bare Ru(0001), reaction Hf(NMe2)4 → C8H23HfN4* + H* (by C-H scission; Hf(NMe2)4 = tetrakis(dimethylamido)hafnium) at a full inhibitor layer of trimethoxy(propyl)silane (bound by Si(nPr)(OMe)3 → SiC6H15O3* + ½ H2; 1.9 per nm²), less one molecule per cell,, 1.57 nm² cell / r2SCAN+rVV10 (remark: an unconfirmed saddle) / reacting C-H distance at the transition state: 1.48 Å / reacting H-Ru distance at the transition state: 1.67 Å / reacting C-Ru distance at the transition state: 2.24 Å
clean (110) surface of tungsten, reaction Ru(tmm)(CO)3 → C7H5O3Ru* + H* (by C-H scission; Ru(tmm)(CO)3 = tricarbonyl(trimethylenemethane)ruthenium) at a full inhibitor layer of butanethiol (bound by BuSH → C4H9* + S* + ½ H2; 2.7 per nm²), 1.48 nm² supercell / r2SCAN+rVV10 (remark: an unconfirmed saddle; the inhibitors move aside, over an unknown barrier) / reacting C-H distance at the transition state: 1.46 Å / reacting H-W distance at the transition state: 1.85 Å / reacting C-W distance at the transition state: 2.17 Å